compound	symmetry	case	method	remark	result
magnesium metasilicate(100) surface	C2/m	slab thickness = 5.2 Å	GGA-PBEsol	-	average nearest-neighbor distance ⟨d<sub>NN</sub>⟩ 1.769 angstrom; height difference between the highest and lowest nuclei in the film 3.927 angstrom; shortest interatomic distance d<sub>min</sub> 1.634 angstrom
Cl<sub>2</sub>LiNa(11-20) surface	R-3m	slab thickness = 11.3 Å	GGA-PBEsol	-	average nearest-neighbor distance ⟨d<sub>NN</sub>⟩ 2.495 angstrom; height difference between the highest and lowest nuclei in the film 9.524 angstrom; shortest interatomic distance d<sub>min</sub> 2.338 angstrom
Ge<sub>2</sub>LaPd<sub>2</sub>(100) surface	I4/mmm	slab thickness = 6.5 Å	GGA-PBEsol	-	average nearest-neighbor distance ⟨d<sub>NN</sub>⟩ 2.598 angstrom; height difference between the highest and lowest nuclei in the film 4.596 angstrom; shortest interatomic distance d<sub>min</sub> 2.423 angstrom
Ge<sub>2</sub>NbTi(100) surface	Cmmm	slab thickness = 3.6 Å	GGA-PBEsol	-	average nearest-neighbor distance ⟨d<sub>NN</sub>⟩ 2.586 angstrom; height difference between the highest and lowest nuclei in the film 1.870 angstrom; shortest interatomic distance d<sub>min</sub> 2.584 angstrom
AlCu(010) surface	P2<sub>1</sub>/m	slab thickness = 5.4 Å	GGA-PBEsol	-	average nearest-neighbor distance ⟨d<sub>NN</sub>⟩ 2.422 angstrom; height difference between the highest and lowest nuclei in the film 4.266 angstrom; shortest interatomic distance d<sub>min</sub> 2.378 angstrom
copper(110) surface	Fm-3m	slab thickness = 7.5 Å	GGA-PBEsol	-	average nearest-neighbor distance ⟨d<sub>NN</sub>⟩ 2.467 angstrom; height difference between the highest and lowest nuclei in the film 6.161 angstrom; shortest interatomic distance d<sub>min</sub> 2.466 angstrom
MnNi(10-10) surface	R-3m	slab thickness = 6.3 Å	GGA-PBEsol	doubtful	average nearest-neighbor distance ⟨d<sub>NN</sub>⟩ 2.335 angstrom; height difference between the highest and lowest nuclei in the film 5.298 angstrom; shortest interatomic distance d<sub>min</sub> 2.241 angstrom
HfSe<sub>4</sub>Ti	C2/m	2D sheet, 2-layer stack	PBE+D3(BJ)	-	average nearest-neighbor distance ⟨d<sub>NN</sub>⟩ 2.583 angstrom; out-of-plane distance between the outermost atoms 9.227 angstrom; average spacing between adjacent layers 6.020 angstrom
AuInO<sub>2</sub>(10-10) surface	R-3m	slab thickness = 3.8 Å	r²SCAN	-	average nearest-neighbor distance ⟨d<sub>NN</sub>⟩ 2.022 angstrom; height difference between the highest and lowest nuclei in the film 2.790 angstrom; shortest interatomic distance d<sub>min</sub> 1.924 angstrom
aluminum antimonide	R-3m	2D sheet, 3-layer stack	PBE+D3(BJ)	-	average nearest-neighbor distance ⟨d<sub>NN</sub>⟩ 2.793 angstrom; out-of-plane distance between the outermost atoms 24.68 angstrom; average spacing between adjacent layers 9.274 angstrom
HgSeTeZn(11-20) surface	R3m	slab thickness = 6.5 Å	GGA-PBEsol	-	average nearest-neighbor distance ⟨d<sub>NN</sub>⟩ 2.498 angstrom; height difference between the highest and lowest nuclei in the film 4.665 angstrom; shortest interatomic distance d<sub>min</sub> 2.374 angstrom
Sc2O3	P-3m1	(0001) surface, 11.1 Å film	r²SCAN	-	average nearest-neighbor distance ⟨d<sub>NN</sub>⟩ 2.116 angstrom; height difference between the highest and lowest nuclei in the film 9.717 angstrom; shortest interatomic distance d<sub>min</sub> 2.035 angstrom
MoNiSi	F-43m	(110) surface, 9.9 Å film	GGA-PBE	-	average nearest-neighbor distance ⟨d<sub>NN</sub>⟩ 2.377 angstrom; height difference between the highest and lowest nuclei in the film 7.971 angstrom; shortest interatomic distance d<sub>min</sub> 2.322 angstrom
clausthalite (lead(II) selenide)	-	(001)-oriented surface, slab thickness = 15.6 Å	r²SCAN	-	average nearest-neighbor distance ⟨d<sub>NN</sub>⟩ 2.951 angstrom; height difference between the highest and lowest nuclei in the film 12.20 angstrom; shortest interatomic distance d<sub>min</sub> 2.900 angstrom
NiPtSi<sub>2</sub>(010) surface	Pmc2<sub>1</sub>	slab thickness = 17.6 Å	GGA-PBE	-	average nearest-neighbor distance ⟨d<sub>NN</sub>⟩ 2.338 angstrom; height difference between the highest and lowest nuclei in the film 16.28 angstrom; shortest interatomic distance d<sub>min</sub> 2.287 angstrom
TiW<sub>2</sub>(0001) surface	P-3m1	slab thickness = 16.5 Å	GGA-PBEsol	-	average nearest-neighbor distance ⟨d<sub>NN</sub>⟩ 2.638 angstrom; height difference between the highest and lowest nuclei in the film 14.93 angstrom; shortest interatomic distance d<sub>min</sub> 2.456 angstrom
RuCo6	C2/m	(001) surface, 11.0 Å film	GGA-PBEsol	-	average nearest-neighbor distance ⟨d<sub>NN</sub>⟩ 2.405 angstrom; height difference between the highest and lowest nuclei in the film 9.962 angstrom; shortest interatomic distance d<sub>min</sub> 2.373 angstrom
C54-titanium disilicide(001) surface	-	slab thickness = 6.4 Å	GGA-PBEsol	-	average nearest-neighbor distance ⟨d<sub>NN</sub>⟩ 2.534 angstrom; height difference between the highest and lowest nuclei in the film 4.307 angstrom; shortest interatomic distance d<sub>min</sub> 2.517 angstrom
D022 Pt<sub>3</sub>V(100) surface	I4/mmm	slab thickness = 7.7 Å	GGA-PBEsol	-	average nearest-neighbor distance ⟨d<sub>NN</sub>⟩ 2.610 angstrom; height difference between the highest and lowest nuclei in the film 5.784 angstrom; shortest interatomic distance d<sub>min</sub> 2.580 angstrom
PdZnZr<sub>2</sub>	-	film, in (110) orientation,, thickness of about 10 Å, with substitution of the outermost Pd by Au	GGA-PBEsol	-	average nearest-neighbor distance ⟨d<sub>NN</sub>⟩ 2.828 angstrom; out-of-plane distance between the outermost atoms 7.854 angstrom; first-neighbor distance from a substitutional site to the film's host atoms 2.864 angstrom
Al<sub>4</sub>As<sub>4</sub>InSb(010) surface	Imm2	slab thickness = 4.1 Å	LDA	-	average nearest-neighbor distance ⟨d<sub>NN</sub>⟩ 2.430 angstrom; height difference between the highest and lowest nuclei in the film 3.136 angstrom; shortest interatomic distance d<sub>min</sub> 2.375 angstrom
Hf4CN2	I-4m2	(100) surface, 9.0 Å film	GGA-PBEsol	-	average nearest-neighbor distance ⟨d<sub>NN</sub>⟩ 2.194 angstrom; height difference between the highest and lowest nuclei in the film 7.067 angstrom; shortest interatomic distance d<sub>min</sub> 2.122 angstrom
2H-MoTe2	P63/mmc	sheet, 2 layers	rev-vdW-DF2	-	average nearest-neighbor distance ⟨d<sub>NN</sub>⟩ 2.729 angstrom; out-of-plane distance between the outermost atoms 10.66 angstrom; average spacing between adjacent layers 7.027 angstrom
NaC	I41/acd	(110) surface, 12.0 Å film	GGA-PBE	-	average nearest-neighbor distance ⟨d<sub>NN</sub>⟩ 1.909 angstrom; height difference between the highest and lowest nuclei in the film 10.53 angstrom; shortest interatomic distance d<sub>min</sub> 1.262 angstrom
2H-elemental silver(0001) surface	-	slab thickness = 4.7 Å	r²SCAN	-	average nearest-neighbor distance ⟨d<sub>NN</sub>⟩ 2.884 angstrom; height difference between the highest and lowest nuclei in the film 2.353 angstrom; shortest interatomic distance d<sub>min</sub> 2.884 angstrom
Li2NbBiO6	R-3	(11-20) surface, 5.2 Å film	GGA-PBEsol	-	average nearest-neighbor distance ⟨d<sub>NN</sub>⟩ 1.940 angstrom; height difference between the highest and lowest nuclei in the film 4.718 angstrom; shortest interatomic distance d<sub>min</sub> 1.762 angstrom
CHf<sub>4</sub>N(010) surface	Cmmm	slab thickness = 7.6 Å	GGA-PBE	-	average nearest-neighbor distance ⟨d<sub>NN</sub>⟩ 2.234 angstrom; height difference between the highest and lowest nuclei in the film 6.670 angstrom; shortest interatomic distance d<sub>min</sub> 2.198 angstrom
ZrHfO4	I-4m2	(100) surface, 4.0 Å film	GGA-PBE	-	average nearest-neighbor distance ⟨d<sub>NN</sub>⟩ 2.007 angstrom; height difference between the highest and lowest nuclei in the film 3.861 angstrom; shortest interatomic distance d<sub>min</sub> 1.952 angstrom
Mo3ReS8	#6	ultrathin sheet, 1 ML	PBE+D3(BJ)	-	average nearest-neighbor distance ⟨d<sub>NN</sub>⟩ 2.389 angstrom; out-of-plane distance between the outermost atoms 3.188 angstrom; a-axis lattice constant 3.141 angstrom; b-axis lattice constant 11.02 angstrom
AuCuSn2	P-3m1	(11-20) surface, 6.5 Å film	GGA-PBE	-	average nearest-neighbor distance ⟨d<sub>NN</sub>⟩ 2.688 angstrom; height difference between the highest and lowest nuclei in the film 4.304 angstrom; shortest interatomic distance d<sub>min</sub> 2.636 angstrom
Hg5SSe2Te2	R3m	(11-20) surface, 4.4 Å film	GGA-PBEsol	-	average nearest-neighbor distance ⟨d<sub>NN</sub>⟩ 2.597 angstrom; height difference between the highest and lowest nuclei in the film 3.049 angstrom; shortest interatomic distance d<sub>min</sub> 2.456 angstrom
baddeleyite titania(001) surface	-	slab thickness = 7.5 Å	GGA-PBE	-	average nearest-neighbor distance ⟨d<sub>NN</sub>⟩ 1.833 angstrom; height difference between the highest and lowest nuclei in the film 6.860 angstrom; shortest interatomic distance d<sub>min</sub> 1.779 angstrom